Computed values

[rev-vdW-DF2] Mn₂Fe₃ (C2/m): density of states within about 0.2 eV of the Fermi energy = 1.461 states/eV per atom, spin polarization P close to the Fermi level = 45.24 %, max. atomic spin moment m_s = 1.995 μB
[GAM] Ru₂CuAl (Fm3̄m): density of states within about 0.2 eV of the Fermi energy = 1.346 states/eV per atom, average v_F = 3.321 10⁵ m/s
[GGA-PBEsol] RhCu₂Zn₄ (I4/mmm): density of states within about 0.2 eV of the Fermi energy = 0.317 states/eV per atom, Voigt–Reuss–Hill shear modulus = 60.52 GPa, Young's modulus E in the Hill approximation = 157.8 GPa, C11 = 223.3 GPa, C12 = 61.25 GPa, C13 = 115.8 GPa
[r2SCAN+SOC] V₅Zn (Cmmm), at the lattice parameters of V₅Au: density of states within about 0.2 eV of the Fermi energy = 1.001 states/eV per atom
[N12] Mg₄PdAg (P4/mmm): density of states within about 0.2 eV of the Fermi energy = 0.337 states/eV per atom, Voigt–Reuss–Hill shear modulus = 30.15 GPa, Young's modulus E in the Hill approximation = 77.99 GPa, C11 = 89.94 GPa, C12 = 52.70 GPa, C13 = 54.86 GPa
[HSE06] Ta₄Mo (C2/m): density of states within about 0.2 eV of the Fermi energy = 0.825 states/eV per atom
[r2SCAN+SOC] TiMo (I4/mmm): density of states within about 0.2 eV of the Fermi energy = 1.269 states/eV per atom
[LDA] La₂NiCu (Amm2), at the lattice parameters of La₂PdCu: density of states within about 0.2 eV of the Fermi energy = 1.023 states/eV per atom, average v_F = 2.971 10⁵ m/s
[GGA-PBEsol] Sc₂PAs (R3̄m): density of states within about 0.2 eV of the Fermi energy = 0.143 states/eV per atom, Voigt–Reuss–Hill shear modulus = 60.51 GPa, Young's modulus E in the Hill approximation = 150.6 GPa, C11 = 174.1 GPa, C12 = 51.94 GPa, C13 = 68.78 GPa
[HISS] Zr₂Ti₃Ir (R3̄m): density of states within about 0.2 eV of the Fermi energy = 0.969 states/eV per atom
[LDA (VWN)] GaAl₃N₃Sb (P3m1): density of states within about 0.2 eV of the Fermi energy = 0.145 states/eV per atom
[GGA-PBEsol] Sc2AuGa3 (P3m1): density of states within about 0.2 eV of the Fermi energy = 0.281 states/eV per atom
[r²SCAN] BaMgAg₂Al (I4̄m2): density of states within about 0.2 eV of the Fermi energy = 0.535 states/eV per atom, free-carrier plasma energy averaged over all directions = 4.736 eV, unscreened plasma energy in the basal plane = 5.330 eV, Drude plasma energy ħω_p along the c axis = 3.234 eV, mean ρ_0 × λ over crystal directions = 15.28 10⁻¹⁶ Ω m², product of resistivity and electron mean free path in the ab plane = 12.14 10⁻¹⁶ Ω m²
[r2SCAN-L] ZrTiV2Si2 (P4mm), on the lattice of ZrTiTa2Si2: density of states within about 0.2 eV of the Fermi energy = 0.628 states/eV per atom
[HSE06] Au₅Ag (P6̄2m): density of states within about 0.2 eV of the Fermi energy = 0.239 states/eV per atom
[GGA-PBEsol] V₃Mo₃Sb₂ (R32): density of states within about 0.2 eV of the Fermi energy = 0.632 states/eV per atom, Voigt–Reuss–Hill shear modulus = 110.5 GPa, Young's modulus E in the Hill approximation = 283.5 GPa, C11 = 362.1 GPa, C12 = 144.3 GPa, C13 = 149.8 GPa
[LDA] PtMnTe4 (P2/m) (remark: not the ground state): density of states within about 0.2 eV of the Fermi energy = 0.624 states/eV per atom, spin polarization P close to the Fermi level = -20.61 %, max. atomic spin moment m_s = 3.007 μB
[GGA-PBEsol] NiZn2Si (I4/mmm): density of states within about 0.2 eV of the Fermi energy = 0.387 states/eV per atom, average v_F = 7.012 10⁵ m/s, Voigt–Reuss–Hill shear modulus = 38.78 GPa, Young's modulus E in the Hill approximation = 106.5 GPa, C11 = 204.1 GPa, C12 = 126.1 GPa
[LDA] Ti2Li (I4/mmm), on the lattice of Ti2Ag: density of states within about 0.2 eV of the Fermi energy = 0.786 states/eV per atom, average v_F = 3.013 10⁵ m/s
[GGA-PBEsol] BaRhCoSb2 (I-4m2): density of states within about 0.2 eV of the Fermi energy = 0.700 states/eV per atom, spin polarization P close to the Fermi level = -1.74 %, Voigt–Reuss–Hill shear modulus = 29.15 GPa, Young's modulus E in the Hill approximation = 76.29 GPa, C11 = 128.6 GPa, C12 = 44.00 GPa
[vdW-DF-cx] Hf₂IrPd (Fm3̄m), at the lattice parameters of Hf₂MnPd: density of states within about 0.2 eV of the Fermi energy = 0.734 states/eV per atom, average v_F = 5.213 10⁵ m/s
[GGA-PBEsol] ZrRhAl₅ (P4/mmm): density of states within about 0.2 eV of the Fermi energy = 0.332 states/eV per atom, Voigt–Reuss–Hill shear modulus = 73.73 GPa, Young's modulus E in the Hill approximation = 183.7 GPa, C11 = 235.3 GPa, C12 = 45.79 GPa, C13 = 70.68 GPa
[GGA-PBEsol] SrAu₂Ga (C2/m), at the lattice parameters of SrCu₂Ga: density of states within about 0.2 eV of the Fermi energy = 0.497 states/eV per atom, average v_F = 7.142 10⁵ m/s
[vdW-DF-cx] La2AlSi2 (Immm), on the lattice of La2InSi2: density of states within about 0.2 eV of the Fermi energy = 0.774 states/eV per atom
[LDA] TaVSn (Imma): density of states within about 0.2 eV of the Fermi energy = 0.758 states/eV per atom
[r²SCAN] LaAuSi (Pmma): density of states within about 0.2 eV of the Fermi energy = 0.595 states/eV per atom, free-carrier plasma energy averaged over all directions = 3.867 eV, mean ρ_0 × λ over crystal directions = 16.96 10⁻¹⁶ Ω m²
[optB88-vdW] Na₂AgAuTe₂ (P6̄m2): density of states within about 0.2 eV of the Fermi energy = 0.034 states/eV per atom
[SCAN] CuGeP₂ (I4̄2d): density of states within about 0.2 eV of the Fermi energy = 0.489 states/eV per atom
[r²SCAN] TiRhGa (P6₃/mmc): density of states within about 0.2 eV of the Fermi energy = 0.562 states/eV per atom, free-carrier plasma energy averaged over all directions = 4.858 eV, unscreened plasma energy in the basal plane = 4.422 eV, Drude plasma energy ħω_p along the c axis = 5.630 eV, mean ρ_0 × λ over crystal directions = 10.63 10⁻¹⁶ Ω m², product of resistivity and electron mean free path in the ab plane = 12.84 10⁻¹⁶ Ω m²
[HSE06] BaZrCu (P4/nmm), at the lattice parameters of BaZrPt: density of states within about 0.2 eV of the Fermi energy = 0.975 states/eV per atom
[LDA] Ta2Al3 (P4/m): density of states within about 0.2 eV of the Fermi energy = 0.459 states/eV per atom
[r²SCAN] PtSi₃C₃Sn (Pm): density of states within about 0.2 eV of the Fermi energy = 0.177 states/eV per atom